InP(110) slab with 2.0 HF per nm² adsorbed on its originally bare surface, A = 1.47 nm² per surface cell / r2SCAN+rVV10 (remark: a rebuilt layer, which a real surface needn't reach; from a provisional projection) / back-bond strength as mean ICOHP before modification, P–In bonds that stay intact at surface P bonding to 1 added H: -5.07 eV / post-modification mean ICOHP of surviving back bonds to In at surface P bonded to 1 added H: -4.80 eV
hydroxylated bixbyite In2O3(111) (3.4 bridging OH/nm²) after adsorption of 2.3 HCl/nm², A = 1.78 nm² per surface cell / r2SCAN+rVV10 (remark: a rebuilt layer, which a real surface needn't reach; from a provisional projection) / back-bond strength as mean ICOHP before modification, O–In bonds that stay intact at surface O bonding to 1 added H: -4.03 eV / post-modification mean ICOHP of surviving back bonds to In at surface O bonded to 1 added H: -2.77 eV